Computed values

When the (11-21) surface of Cd5Te4Se [P3m1] is calculated with r²SCAN, the surface energy is 0.28 J/m2. When a (100) slab of Al16Co7Hf6 [#225] is calculated with r²SCAN, the surface energy is 2.18 J/m2. When a (101) slab of NiU2C3 [#62] is calculated with r²SCAN, the surface energy is 1.82 J/m2. When the (10-12) surface of ZnHf4N3 [P63/mmc] is calculated with r²SCAN, the surface energy is 2.13 J/m2. When a (11-2) slab of Bi2Au2Ba [#11] is calculated with r²SCAN, the surface energy is 0.41 J/m2. When a (100) slab of Zr3N4 [#62] is calculated with r2SCAN+D4, the surface energy is 1.77 J/m2. We ran r²SCAN on a (100) slab of In5Ge [#65] and found that its surface energy is 0.41 J/m2. We ran r²SCAN on the (30-31) surface of LaPd3Pt2 [P6/mmm] and found that its surface energy is 1.46 J/m2. When a (210) slab of barite (BaSO4) is calculated with r²SCAN, the surface energy is 0.40 J/m2. When a (001) slab of NaCsTe [#129] is calculated with r²SCAN, the surface energy is 0.12 J/m2. We ran r²SCAN on the (011) surface of Pb2B2O5 [P1] and found that its surface energy is 0.60 J/m2. We ran r²SCAN on a (103) slab of Cu2ZrSi2 [#139] and found that its surface energy is 1.35 J/m2. When the (100) surface of PdHfTe2 [P21/c] is calculated with r2SCAN+rVV10, the surface energy is 0.17 J/m2. We ran r²SCAN on the (031) surface of Nb2IrB2 [Pnnm] and found that its surface energy is 2.79 J/m2. When a (001) slab of AlHg2AgS4 [#121] is calculated with r²SCAN, the surface energy is 0.19 J/m2. We ran r²SCAN on a (20-1) slab of AgGe3Te4 [#6] and found that its surface energy is 0.30 J/m2. When a (11-20) slab of BiBa2SbO6 [#148] is calculated with r2SCAN+rVV10, the surface energy is 0.90 J/m2. We ran r²SCAN on the (10-10) surface of Ba3SnN [P63/mmc] and found that its surface energy is 0.37 J/m2. When the (110) surface of TaIr5Al4 [P4/mmm] is calculated with r2SCAN+rVV10, the surface energy is 2.84 J/m2. We ran r²SCAN on a (0001) slab of LiSbO3 [#148] and found that its surface energy is 0.22 J/m2. We ran r2SCAN+rVV10 on the (411) surface of Nb5GaSn2 [I4/mcm] and found that its surface energy is 2.24 J/m2. When a (110) slab of Ni27MgSi26 [#221] (no spin) is calculated with r²SCAN, the surface energy is 0.58 J/m2. We ran r²SCAN on a (102) slab of Bi2O6S [#14] and found that its surface energy is 0.43 J/m2. We ran r²SCAN on a (0001) slab of Sn2Ba3 [#148] and found that its surface energy is 0.41 J/m2.